Simulation summary

According to HSE, LaY5As6 (space group C2/m) has a density of states within about 0.4 eV of the Fermi energy of 0.064 states/eV per atom.
According to GAM, a zirconium substitutional on nickel in Ni₂GeO₄ (nickel germanate) (space group Fd-3m, #227) (1 of 8 replaced) has a net μ_spin per cell of 12 μ_B and a maximum spin magnetic moment on a single atom of 1.484 μ_B.